Simulation summary

crystal  space group  functional  result
CsKMgBr4  P2_1/m, no. 11  r²SCAN+rVV10  first-neighbor distance r(Mg–Br) 2.47 angstrom; first-neighbor distance r(K–Br) 3.31 angstrom; first-neighbor distance r(Cs–Br) 3.52 angstrom
Li2SrCoO4  I-42m, no. 121  r²SCAN+U  first-neighbor distance r(Co–O) 1.80 angstrom; first-neighbor distance r(Li–O) 2.01 angstrom; first-neighbor distance r(Sr–O) 2.50 angstrom
AgAl  Pmmn  r²SCAN  first-neighbor distance r(Ag–Al) 2.69 angstrom
Ca5Au12Al2  C2/m, no. 12  r²SCAN  first-neighbor distance r(Au–Al) 2.63 angstrom; first-neighbor distance r(Au–Au) 2.75 angstrom; first-neighbor distance r(Ca–Au) 2.97 angstrom
C5H7N3OS  P-1, no. 2  r²SCAN+rVV10  first-neighbor distance r(H–O) 0.99 angstrom; first-neighbor distance r(C–H) 1.09 angstrom; first-neighbor distance r(C–N) 1.17 angstrom; first-neighbor distance r(C–S) 1.75 angstrom
Mg11Ni4Ga9  Cmmm, no. 65  r²SCAN  first-neighbor distance r(Ni–Ga) 2.36 angstrom; first-neighbor distance r(Mg–Ni) 2.67 angstrom; first-neighbor distance r(Mg–Ga) 2.80 angstrom
AlPO4  P21  r²SCAN  first-neighbor distance r(P–O) 1.52 angstrom; first-neighbor distance r(Al–O) 1.72 angstrom
C30H38O6  P-1, no. 2  r²SCAN+rVV10  first-neighbor distance r(H–O) 1.04 angstrom; first-neighbor distance r(C–H) 1.08 angstrom; first-neighbor distance r(C–O) 1.27 angstrom; first-neighbor distance r(C–C) 1.37 angstrom